Compound, Space group, Method, Result, measured
Li2NaPb, "Fm-3m, #225", r2SCAN, theoretical band gap 0.0 eV, -
hexagonal WO3, P6/mmm, HSE06, "theoretical direct gap E_g,dir 2.458 eV", "WO3 (P21/c): smallest direct gap 3.5 eV (direct optical gap, photoelectrochemical)"
Ba2SnSi2O8, "P4bm, #100", MACE-MPA-0 (machine-learned potential), mean atomic volume 16 A^3/atom, -
Ta5Nb, "P2/m, #10", revPBE, N(E_F) 1.233 states/eV per atom, -